Al6Au2Pt in Immm; r2SCAN meta-GGA; spectral position of the reflectivity minimum 460 nm; reflectance at the dip minimum 13 %
BaSr2Mg in P4mm; r2SCAN meta-GGA; average volume of barium atoms by Bader partitioning 42.9 Å3; average volume of strontium atoms by Bader partitioning 48.4 Å3; average volume of magnesium atoms by Bader partitioning 57.8 Å3